Simulation summary

Within ωB97M-V/SMD//B3LYP-D4 with no outer waters, aqueous [Ta(C5H7O2)(OH)4] (octahedral, singlet, ligand bound by 2 carbonyl O; ligand, in any protonation state: acetylacetonate) is found to have a lowest Wiberg bond order from Ta to the ligand's carbonyl O of 0.42, a highest Wiberg bond order from Ta to the ligand's carbonyl O of 0.49, a lowest Ta–OH Wiberg bond index of 0.84 and a maximum Ta–OH Wiberg bond index of 0.93.